DFT results

| Formula | Case | Functional | Remark | Integrated IR absorption intensity per cell, polarised along the surface normal [km/mol] |
|---|---|---|---|---|
| otherwise H-covered Si(001)-2×1 | band of the symmetric Si-H stretch of SiH2 bonded to two Si (one mode per cell) at the reacting site after the step Si2H6(g) → Si2H5* + H* (at the two atoms of one dimer (bare Si and bare Si)), 2.4 nm² cell | r2SCAN+rVV10 | not checked against measurements; this method's intensities are noisy on Si and Ge, and weak ones by twofold or more; the product may have lower forms | 1.3 |
| hydroxylated α-cristobalite SiO2(101) (single silanols, 4.9 OH/nm²) | band of the O-H stretch of OH bonded to Si (one mode per cell) at the reacting site after the step O-HfCl3* + H2O → O-HfCl2(OH)* + HCl (earlier: HfCl4 binds at O-H and loses Cl as HCl), simulation cell of 1.6 nm² | r2SCAN+rVV10 | not checked against measurements; the product may have lower forms | 6.8 |
| β-phase Si3N4 (0001) surface with areal densities of 6.0 NH2/nm² and 6.0 NH/nm² | band of the Si-I stretch of I bonded to Si (mixed with the skeletal bend at SiH2 bonded to I and N; one mode per cell) at the reacting site after the step N-H* + SiH2I2 → N-SiH2I* + HI, simulation cell of 1.5 nm² | DFT-PBEsol | not checked against measurements; the product may have lower forms; less sure, as it couples to atoms that were held | 7.6 |